(11-26) Zr2W3Os surface in R-3m | r2SCAN | workfunction: 3.81 eV
Cu3Ta2O8 in P-1, neutral O monovacancy, at the O-rich extreme | r2SCAN | ΔEf: 3.07 eV
Cs2CuBi in Cmcm | r2SCAN+rVV10, with faces that a learned potential relaxed and DFT didn't | E_form of a 5 nm particle from MLFF-relaxed slabs not re-relaxed in DFT: -0.220 eV atom⁻¹
Mg15Si in P-6m2 | r2SCAN | shear modulus G: 18 GPa | modulus of elasticity: 47 GPa
V3Ga2C2 in P63/mmc | r2SCAN | magnetic moment: 0.00 μ_B/atom
LiMg4Be6AlH24 in Cm | r2SCAN | magnetic moment: 0.00 μ_B/atom
ZrAl2Ge in I4/mmm | RPA on RPBE's orbitals, for r2SCAN's lowest face | RPA surface energy: 1.24 J m-2
Mg5Cd24GeSe30 in C2 | HSEsol | calculated SOC-corrected band gap: 1.03 eV | density ρ: 5.27 g/cm³ | decomposition energy (negative if stable): 23 meV atom⁻¹